crystal	space group	case	method	remark	¹³⁹La Fermi contact hyperfine coupling [MHz]	anisotropic HF constant b of ¹³⁹La (defined by A∥ = a + 2b) [MHz]
hexagonal La2O3	P-3m1	Hf on La's site next to interstitial O, charge +2, spin 1/2, about C1 symmetry, nucleus: La with 7 O at 2.35 to 2.75 Å, 2.75 Å from the atom with the most spin	PBEsol on HSE06 geometries	the isotropic part lacks core polarization	-20.2	-1.14
ferroelectric orthorhombic HfO2	-	hydrogen–lanthanum defect pair (H_i–La_Hf), charge -1, spin 1/2, about C1 symmetry, nucleus: La with 8 O at 2.26 to 3.02 Å and 1 H at 2.34 Å, part of the defect, 2.34 Å from the atom with the most spin	r2SCAN on HSE06 geometries	this charge is never the stable one; the electron may be partly the host's own; the isotropic part lacks core polarization	-6.17	4.49